DFT results

monoclinic Co5 Ir1 Ni1 (Cm) by GGA-PBEsol → volume per atom 11.2 A^3/atom
tetragonal Al2 Ca1 Po4 (I422) by HSE06 → volume per atom 34.2 A^3/atom
monoclinic C5 Mo1 Ti3 V1 (Cm) by r²SCAN+SOC → volume per atom 9.9 A^3/atom
orthorhombic ordered Ta0.5Nb0.5Rh3Co3Al (Imm2) by HSE06 (remark: doubtful: the cell may not be fully relaxed) → volume per atom 12.7 A^3/atom